Calculated properties

A neutral Zr-site vacancy (site 1 of 2) in monoclinic HfZr2TiO8 in Pm, No. 6 (supercell size: 24 atoms, reference: pure elements) was studied in MACE-MPA-0 (machine-learned potential), where its E_form equals 13.77 eV.